When gaseous SiMe3(hfac) (name: (hexafluoroacetylacetonato)trimethylsilane) is calculated with ωB97X-D3(BJ), the widest angle at silicon between Si–C and Si–O bonds is 167 deg and the oxygen–silicon–oxygen angle is 62 deg.